Simulation summary

optB88-vdW//r2SCAN+rVV10 run on a-SiO₂ (4.1 OH/nm²), reaction C4H10O3P* + H2O → BuPO3H2 + OH* at a full inhibitor layer of butylphosphonic acid (bound by BuPO3H2 + OH* → PC4H10O3* + H2O; 3.4 per nm²), simulation cell cross-section 1.45 nm² (remark: r2SCAN+rVV10 missed its lab check on layers' densities and losses; one patch of a glass that a learned potential made; the saddle covers only part of the step; the slab has a lower form; the top comes before the co-reactant splits) finished: activation barrier (from the adsorbed state) = 1.35 eV, transition-state energy (relative to the separated reactants) = 0.44 eV
rev-vdW-DF2//r2SCAN+rVV10 run on (2×1) Si(100) with H on every dimer atom, one each, etch step (*Si)2SiF2 + H2O(g) → (*Si)SiF2(OH) + *SiH (H2O breaking the Si-Si back bond; once the site has reacted with 1 HF), 1.18 nm^2 surface supercell (remark: r2SCAN+rVV10 missed its lab check on barriers) finished: activation barrier (from the adsorbed state) = 1.21 eV, transition-state energy (relative to the separated reactants) = 1.01 eV, reverse barrier = 1.74 eV, overall barrier (largest rise from any state to a later one) = 1.21 eV